Calculated properties

According to EAM (force field), TiPd austenite (remark: without LO-TO splitting) has a top optical phonon of 227 cm⁻¹.

According to GGA-PBE, hexagonal SiSn (P-6m2, #187) has a density of states within about 0.2 eV of the Fermi level of 0.298 states/eV per atom.

At the GGA-PBEsol level, cubic InAuPdCo (F-43m, #216) (at 4 GPa) shows a density of states at the Fermi level of 1.433 states/eV per atom, a mean Fermi velocity of 2.036 10⁵ m/s, a spin polarisation near the Fermi level of -75.34 % and a largest spin moment on one atom of 1.578 μB.

According to optB86b-vdW, orthorhombic Nb2Ta3N5 (Amm2, #38) has a density of states within about 0.2 eV of the Fermi level of 0.057 states/eV per atom.

According to GGA-PBE, MgSe (P63mc) (remark: without LO-TO splitting) has a top optical phonon of 324 cm⁻¹.

At the GGA-PBE level, orthorhombic Ti5Hf3N8 (Pmmm, #47) (+0.8% uniaxial strain along [100]) shows a volume of 10.6 Å³ per atom.

At the r2SCAN meta-GGA level, monoclinic ZnCd3S4 (Cm, #8) (+2.4% uniaxial strain along [100], other dimensions held) shows a mean electron mass of 0.16 electron masses.

According to GGA-PBEsol, tetragonal SnZr3Ba4O12 (P4/mmm, #123) (-1% biaxial strain in the (001) plane) has a theoretical smallest direct gap of 3.120 eV.

At the PET-OMat-S (machine-learned potential) level, trigonal Mg6S4TeSe (P3, #143) (-1.2% biaxial strain in the (0001) plane) shows a volume of 25.0 Å³ per atom.

At the PBE+D3(BJ) level, As2P5I3 (Cm) (at 6 GPa) shows a lattice constant a of 13.29 Å, a lattice constant b of 3.406 Å, a lattice constant c of 10.13 Å, a density of 5.394 g/cm³, a mean distance to the nearest neighbour of 2.466 Å and a shortest distance from P to its first shell of neighbours of 2.195 Å.

According to GGA-PBE, hexagonal NbLiO2 (P-6m2, #187) (remark: doubtful: it includes the strain energy of another functional's geometry) has an energy relative to the P63/mmc order of 560.2 meV/atom.

According to GGA-PBEsol, SnSi2CO8 (C2) has a mean electron mass of 0.62 electron masses.

At the LDA+U level, cubic CoLi4F7 (F-43m, #216) (remark: doubtful: the cell's symmetry or starting geometry may have kept it from a lower structure) shows a density of states within about 0.4 eV of the Fermi level of 0.319 states/eV per atom and a spin polarisation near the Fermi level of -100 %.

At the r2SCAN meta-GGA level, LaRh3B (Pm-3m) (+2.25% uniaxial strain along [001]) (remark: without LO-TO splitting) shows a top optical phonon of 467 cm⁻¹.

At the GGA-PBE level, monoclinic Na2Rb2Se3S3 (Cm, #8) shows a hole mass (harmonic mean over directions) of 1.826 m_e.

According to GGA-PBE, monoclinic Nb2NPO (P2/m, #10) has a theoretical band gap of 0.00 eV.